We ran GGA-PBE on ordered Sn0.2Si0.8C (I-4m2, tetragonal) (under +1.8% shear between [100] and [001]) and found that its lowest zone-center optical phonon frequency (negative if imaginary) is 139.0 cm⁻¹.